Simulation summary

According to r2SCAN+rVV10, a freestanding anatase-phase (I41/amd) TiO2 nanosheet with (101) faces and 4 cation layers (lattice relaxed parallel to the surface, original as-cut areas, both faces bare) (remark: not checked against measurements) has a lower principal in-plane strain from the bulk's lattice (positive if tensile) of -1.16 %, a higher principal in-plane strain from the bulk's lattice (positive if tensile) of 0.29 % and an energy gained by relaxing the in-plane lattice of 3.8 meV per cation.
At the r2SCAN+rVV10 level, a substrate-free ZrO2 film with a thickness of 8 cation layers, cut parallel to the (101) plane of the polar Pca21 crystal (uncapped film with its in-plane lattice relaxed, polar direction c, areas of the unrelaxed cut, sides named by that cut's polarization) (remark: not checked against measurements; the film left that phase as it relaxed, and what it became depends on the search) shows a lower principal in-plane strain from the bulk's lattice (positive if tensile) of -4.97 %, a higher principal in-plane strain from the bulk's lattice (positive if tensile) of 2.48 % and an energy gained by relaxing the in-plane lattice of 33.1 meV per cation.
At the r2SCAN+rVV10 level, a free-standing (011) film of 5 cation layers cut from polar orthorhombic (Pmn21) HfO2 (indexed on a 3.4 × 5.1 × 3.8 Å cell, in-plane lattice relaxed, with areas as cut, bare, faces named by its polarization as cut) (remark: not checked against measurements; the film left that phase as it relaxed, and what it became depends on the search) shows a lower principal in-plane strain from the bulk's lattice (positive if tensile) of -3.24 %, a higher principal in-plane strain from the bulk's lattice (positive if tensile) of 1.76 % and an energy gained by relaxing the in-plane lattice of 38.6 meV per cation.
According to r2SCAN+rVV10, a free-standing (110) film of 8 cation layers cut from polar orthorhombic (Pca21) Hf0.5Zr0.5O2 (polar axis c, Hf and Zr in alternate planes, in-plane lattice relaxed, with areas as cut, bare) (remark: not checked against measurements) has a lower principal in-plane strain from the bulk's lattice (positive if tensile) of -0.62 %, a higher principal in-plane strain from the bulk's lattice (positive if tensile) of 1.21 % and an energy gained by relaxing the in-plane lattice of 5.1 meV per cation.